Formula, Space group, Case, Functional, Remark, Result
Ga2 In1 P3, "P-4m2, no. 115", -, HSE06 hybrid DFT, -, calculated width of the largest electronic gap close to EF 2.052 eV; calculated E_LUMO − E_HOMO 2.052 eV
Bi1 O3 Sr1, -, "(11-20)-oriented slab, ~12 Å thick, indexed on the ordered crystal's axes", HISS, -, ionisation energy 5.86 eV
Ga3 Ni1 Sn2 Y3, "P31m, no. 157", "neutral yttrium on the gallium site, 27-atom cell, chemical potentials of the pure elements", optPBE-vdW, doubtful: it includes the strain energy of another functional's geometry, formation energy E_f 0.57 eV
CaAsSe3, P1, "S substituting for As (site 1 of 2), 1 in 6", r2SCAN meta-GGA, -, M_tot per cell 0.999 Bohr magnetons; maximum atom-resolved spin moment 0.237 Bohr magnetons
Nb6VAl, Pm-3, "Mo substituting for V, 1 in 4", r2SCAN meta-GGA, -, energy of substitution -0.15 eV
L12 Ni3Ge, -, "platinum dopant on a germanium site, 1 of 8 replaced", HSE06 hybrid DFT, -, mean density of states in a window of roughly ±0.4 eV centred on EF 0.604 states/eV per atom
ordered Hg0.8Zn0.2S, "I-4m2, no. 119", -, DFT (PBEsol), -, lowest zone-centre optic mode frequency (negative when imaginary) 20.65 cm-1
In4Ga4Se7Te, Pm, -, r2SCAN+D3(BJ), -, formation energy per atom -0.62 eV atom⁻¹